bilayer of PtSSe (Se-Pt-S from the bottom) on PtSSe (S-Pt-Se from the bottom) sliding from AbC AcB to AbC BaC stacking, stacking listed bottom to top, anions in uppercase by LDA (remark: the same calculation in r2SCAN+rVV10 missed its lab check) → FK-model width of a shear domain boundary 2.68 nm